{"compound": "hydroxylated (-111)-oriented monoclinic HfO2 surface with 2.3 × 10¹⁴ terminal and 2.3 × 10¹⁴ bridging OH per cm²", "system": "band of the N-H stretch of NH bonded to C and Hf (one mode per cell) at the reacting site after the step OH* + aniline → NHPh* + H2O, simulation cell of 1.3 nm²", "method": "r2SCAN+rVV10", "remark": "not checked against measurements; the product may have lower forms", "infrared intensity (per cell, field normal to the surface) [km/mol]": 1.4}
{"compound": "prereaction complex for gas-phase formation of MoO2(OOH)Cl and HCl from MoO2Cl2 and H2O2 by protonolysis", "system": "2S+1 = 1", "method": "r2SCAN-D4//ωB97X-D3(BJ)", "remark": "not checked against measurements", "enthalpy at 298 K relative to the separated reactants [kJ/mol]": -37.5}
{"compound": "5-layer stack of BN in Ab Bc Cb Bc Ab stacking", "system": "site order: bottom to top, uppercase = anion", "method": "r2SCAN+rVV10", "remark": "not checked against measurements", "interlayer binding energy (per interface) [meV/Å²]": 21.42, "electrostatic potential step (vacuum above minus below) [mV]": 0.0, "out-of-plane 2D polarization (positive upward) [pC/m]": 0.000}
{"compound": "t-phase Hf0.5Zr0.5O2 (P42/nmc) with 3.12% Ca (cation-site basis) and 1.56% compensating O vacancies (O-site basis)", "system": "lattice-matched to the polar phase's (111) plane under -1% biaxial strain, own minimum-energy orientation, cation disorder from a single Zr16Hf15CaO63 SQS", "method": "DFT (PBEsol)", "remark": "not checked against measurements; the tetragonal cell is distorted, and is tetragonal only on average", "computed band gap (counting any defect levels) [eV]": 3.92}
{"compound": "amorphous Al2O3 with 7.2 OH per nm²", "system": "reaction O-H* + HfCpCl3 → O-Hf(C5H5)Cl2* + HCl (HfCpCl3 = trichloro(cyclopentadienyl)hafnium), 1.11 nm² cell", "method": "ωB97M-V//r2SCAN+rVV10", "remark": "r2SCAN+rVV10 missed its lab check on barriers; a higher saddle may lie on the way; a lower path may exist; one patch of a glass that a learned potential made; other bonds change too; the slab has a lower form", "transition-state energy (relative to the separated reactants) [eV]": -0.88}
{"compound": "carbon–gallium neutral-atom pair in isolation", "system": "lowest-lying state found, measured from the free-atom dissociation limit", "method": "scalar-relativistic r2SCAN", "remark": "not checked against measurements", "interaction energy (1.5 Å apart) [eV]": -0.328, "interaction energy (1.6 Å apart) [eV]": -1.808}
{"compound": "hafnium zirconium oxide HfZrO4", "space_group": "Pc", "system": "Cu_Hf, polar orthorhombic phase, Hf and Zr in alternate (001) planes, charge +1, spin 2, about C1 symmetry, nucleus: Cu with 6 O at 1.94 to 2.22 Å, part of the defect and with the most spin", "method": "DD-PBE0 on HSE06 geometries", "remark": "not checked against measurements; this charge is never the stable one; a lower, rearranged state exists", "quadrupole coupling eQVzz/h of ⁶³Cu [MHz]": -7.52}
{"compound": "wurtzite-type GaN with scandium substituted on 33.3% of the cation sites", "system": "uniform switching path through layered-hexagonal, (0001) film, ε_biax = -2%, one quasirandom Ga32Sc16N48 cell", "method": "HSE06 on r2SCAN+rVV10 geometries", "computed band gap (at the transition state) [eV]": 3.46}
{"compound": "CH2O2(aq)", "system": "singlet, protonated at carboxyl O; ligand, in any protonation state: formate", "method": "ωB97M-V/SMD//B3LYP-D4 with no outer waters", "intrinsic atomic orbital charge on the most negative donor atom [e]": -0.60, "intrinsic atomic orbital charge on the most positive H [e]": 0.425}
{"compound": "m-phase Hf0.5Zr0.5O2 (P21/c) containing indium at 6.25% and tantalum at 6.25% of all cations", "system": "fully relaxed, single Hf14Zr14In2Ta2O64 SQS", "method": "DFT (r2SCAN)", "remark": "not checked against measurements", "energy relative to the polar Pca21 phase [meV per formula unit]": -48.8}
{"compound": "oxygen–ruthenium neutral-atom pair in isolation", "system": "lowest electronic state found, head-on collision, vs. center-of-mass energy", "method": "scalar-relativistic r2SCAN", "remark": "not checked against measurements", "distance of closest approach (at 1 eV) [Å]": 1.305, "distance of closest approach (at 3 eV) [Å]": 1.262, "distance of closest approach (at 10 eV) [Å]": 1.160, "distance of closest approach (at 30 eV) [Å]": 1.014, "distance of closest approach (at 100 eV) [Å]": 0.819, "distance of closest approach (at 300 eV) [Å]": 0.641}
{"compound": "aqueous oxidation of the Si-C bond of Si(OH)3-CH2SiH3 (a cluster model of SiC or SiCO) by H2O2", "system": "multistep oxidation in 1 M etchant with 3 extra explicit solvent waters", "method": "PBE0-D3(BJ)/SMD//B3LYP-D4", "remark": "this method missed its lab check; the change with temperature is unreliable", "log10 of the Eyring rate per bond in s⁻¹ (80 °C, 1 mol/L of etchant)": -11.1}
{"compound": "alpha-quartz SiO2", "space_group": "P3221", "system": "As on Si's site next to C on O's site, charge 0, spin 1/2, about C1 symmetry, nucleus: Si with 3 O at 1.60 to 1.63 Å and 1 C at 1.85 Å, 1.85 Å from the atom with the most spin", "method": "hybrid DFT (HSE06)", "remark": "the isotropic part lacks core polarization", "principal ²⁹Si hyperfine value (smallest in size) [MHz]": 44.0, "principal ²⁹Si hyperfine value (middle in size) [MHz]": 48.9, "principal ²⁹Si hyperfine value (largest in size) [MHz]": 51.5}
{"compound": "gas-phase abstraction Pt(CH3)2(cod) + OH → Pt(cyclo[CH2CH2CHCHCH2CHCHCH])(CH3)2 + H2O", "system": "cod: 1,5-cyclooctadiene", "method": "r2SCAN-D4//ωB97X-D3(BJ)", "remark": "the same calculation in ωB97M-V missed its lab check on transition metals' reaction enthalpies", "reaction enthalpy at 298 K [kJ/mol]": -127.7}
{"compound": "Ga-doped polar orthorhombic Hf0.5Zr0.5O2 (Pca2₁) with Ga on 6.25% of cation sites and charge-compensating vacancies on 1.56% of O sites", "system": "Hf15Zr15Ga2O63 SQS (one configuration), (111) film strained biaxially by +1%, collective polarization reversal with role reversal of polar and spacer layers", "method": "r2SCAN+rVV10", "mean travel of the anions relative to the cations [Å]": 0.467, "effective charge of an anion over its travel [e]": -1.95}
{"compound": "gaseous AlH2(iBu)", "system": "name: dihydrido(isobutyl)aluminium", "method": "binary-encounter-Bethe (BEB) theory on Hartree-Fock orbitals with an ωB97M-V threshold", "remark": "not checked against measurements", "peak total electron-impact ionization cross section [Å²]": 14.7, "electron energy at the peak of the ionization cross section [eV]": 69}
{"compound": "gaseous Zr(MeCp)Me(OMe)⁺", "system": "singlet, cation of: methoxo(methyl)(methylcyclopentadienyl)zirconium", "method": "ωB97X-D3(BJ)", "Hirshfeld charge on the Zr atom [e]": 0.92, "Hirshfeld charge on the methylcyclopentadienyl ligand [e]": 0.26, "Hirshfeld charge on the methyl ligand [e]": -0.11, "Hirshfeld charge on the methoxo ligand [e]": -0.07}
{"compound": "rutile GeO2", "space_group": "P42/mnm", "system": "Cl migration by the interstitial mechanism, path: the lowest for long-range travel along one line, charge +1", "method": "DFT (PBEsol)", "remark": "a rival form or path lies close; not checked against measurements", "migration volume (positive if pressure raises the barrier) [Å³]": -2.9, "slope of the migration barrier with tensile biaxial strain in the (001) plane [meV/%]": 120, "slope of the migration barrier with tensile strain under uniaxial stress along [100] (minimum over orientations) [meV/%]": -9, "slope of the migration barrier with tensile strain under uniaxial stress along [100] (maximum over orientations) [meV/%]": 68}
{"compound": "an isolated pair of neutral Be and Br atoms", "system": "lowest electronic state found, relative to the separate atoms", "method": "scalar-relativistic Hartree-Fock", "remark": "not checked against measurements", "interaction energy (0.1 Å apart) [eV]": 9753.4, "interaction energy (0.125 Å apart) [eV]": 6758.8, "interaction energy (0.15 Å apart) [eV]": 4885.6, "interaction energy (0.2 Å apart) [eV]": 2790.5, "interaction energy (0.25 Å apart) [eV]": 1757.6, "interaction energy (0.3 Å apart) [eV]": 1197.7}
{"compound": "reaction of adsorbed H2O with adsorbed Cl to form adsorbed HCl and adsorbed OH on the Si-terminated (111) surface of TiSi2 in the C54 structure", "method": "RPBE//rev-vdW-DF2", "remark": "not checked against measurements", "reaction energy (each species adsorbed separately) [eV]": 0.21}
{"compound": "Al(Me-amd)Cl adsorbed on Al-terminated θ-CuAl2(001)", "system": "Me-amd: N,N'-dimethylacetamidinate", "method": "rev-vdW-DF2", "work function change on adsorption (one adsorbate per 1.46 nm²) [eV]": 0.12, "highest harmonic wavenumber of the adsorbate [cm-1]": 3013}
{"compound": "gas-phase dissociation Mg(OEt) → Mg + OEt", "method": "CCSD(T)//ωB97X-D3(BJ)", "remark": "not checked against measurements; a structure keeps a stray imaginary mode", "bond dissociation energy at 0 K [eV]": 2.56}
{"compound": "Pd2Al3 intermetallic", "space_group": "P-3m1", "system": "D513 structure, in tension along [0001], other stresses relaxed", "method": "DFT (r2SCAN)", "transverse strain (along [2-1-10], at 1% tensile strain) [%]": -0.2, "transverse strain (along [2-1-10], at 2.5% tensile strain) [%]": -0.6, "transverse strain (along [2-1-10], at 5% tensile strain) [%]": -1.3, "transverse strain (along [2-1-10], at 7.5% tensile strain) [%]": -1.9, "transverse strain (along [2-1-10], at 10% tensile strain) [%]": -2.6, "transverse strain (along [2-1-10], at 12.5% tensile strain) [%]": -3.3}
{"compound": "gas-phase reaction AlMe2(iBu) → AlHMe2 + Me2C=CH2", "method": "ωB97M(2)//PBE0-D3(BJ)", "remark": "not checked against measurements", "reaction enthalpy at 298 K [kJ/mol]": 104.0}
{"compound": "bare Mo(110) slab", "system": "reaction Ru(tmm)(CO)3 → C7H5O3Ru* + H* (by C-H scission; Ru(tmm)(CO)3 = tricarbonyl(trimethylenemethane)ruthenium), supercell area of 1.12 nm²", "method": "RPBE//r2SCAN+rVV10", "remark": "r2SCAN+rVV10 missed its lab check on barriers", "transition-state energy (relative to the separated reactants) [eV]": -2.05}
{"compound": "polar o-phase ZrO2 with Ce on 12.5% of cation sites, the dopants occupying neighbouring cation planes one after another, perpendicular to the Pca2_1 c axis", "system": "mechanically free Zr28Ce4O64 cell, single-domain switching by way of Pbcm, oxygen traversing the cation layers", "method": "HSE06 on r2SCAN+rVV10 geometries", "computed band gap (at the transition state) [eV]": 3.93}
{"compound": "an isolated pair of neutral Ne and Mg atoms", "system": "lowest electronic state found, spin-unrestricted", "method": "scalar-relativistic r2SCAN", "expectation value of S² (0.8 Å apart)": 0.00, "expectation value of S² (0.9 Å apart)": 0.00, "expectation value of S² (1 Å apart)": 0.00, "expectation value of S² (1.1 Å apart)": 0.00, "expectation value of S² (1.2 Å apart)": 0.00, "expectation value of S² (1.3 Å apart)": 0.00}
{"compound": "HfO2 (Pca2₁) doped with Si at 6.25% of the cation sublattice", "system": "lattice-matched to the polar phase's (001) plane under -3% biaxial strain, own minimum-energy orientation, cation disorder from a single Hf30Si2O64 SQS", "method": "r2SCAN+rVV10", "effective coordination number of Si": 5.1, "mean bond length of Si [Å]": 1.786, "effective coordination number of Hf": 6.5, "mean bond length of Hf [Å]": 2.113, "effective coordination number of O": 3.1, "mean bond length of O [Å]": 2.076}
{"compound": "a free-standing (10-10) film of 4 cation layers cut from wurtzite (P63mc) AlN", "system": "bare", "method": "r2SCAN+rVV10", "remark": "the same calculation in HSE06 missed its lab check; the k-mesh can miss a band edge", "ionisation energy (from the bulk band edge, mean of both faces) [eV]": 6.29}
{"compound": "bare cubic TaN(100), distorted", "system": "surface Ta atom (bonded to 3 N, and to 2 O of the adsorbate; 0.2 Å above the adsorbate-free surface's top heavy atom) beside reacted O3 (split into 3 × O (on Ta)), coverage 0.65 per nm²", "method": "RPBE ΔSCF on r2SCAN+rVV10 geometries", "remark": "its lab check passed, but had no case like this; the thin slab distorts; the surface is metastable, as it has a lower form; the slab is probably too thin, so it may be 0.4 eV off; other products may be lower", "core-level Ta 4f7/2 binding-energy shift (relative to the substrate's own line) [eV]": 0.44}
{"compound": "Ga-Zn-O in the amorphous phase (Ga:Zn at. ratio 1:5)", "system": "interstitial H (charge 0; as H on metal; nearest metals Zn at 1.7 Å, Zn at 1.7 Å, Zn at 2.4 Å, Ga at 3.0 Å and Ga at 3.3 Å)", "method": "LAK on r2SCAN geometries", "remark": "not checked against measurements; a learned potential made the glass; this form is never the stable one in HSE06", "standard deviation of the whole ESR pattern from In, Ga and H hyperfine splittings [mT]": 10.0, "standard deviation of the whole ESR pattern from In, Ga and H hyperfine splittings (without the nucleus that adds most) [mT]": 1.3, "participation ratio of the spin (as a share of a cell of about 150 atoms)": 0.068}
{"compound": "adsorbed SiClCH3 on the Si-terminated (011) facet of IrSi (axes chosen so that b < a < c)", "method": "rev-vdW-DF2", "remark": "some starts fell apart, so it may be short-lived", "shortest bond from adsorbate Si to surface Ir [Å]": 2.32, "shortest bond from adsorbate Cl to surface Si [Å]": 2.43, "C-H bond length within the adsorbate [Å]": 1.10, "C-Si bond length within the adsorbate [Å]": 1.87, "Si-Cl bond length within the adsorbate [Å]": 2.27}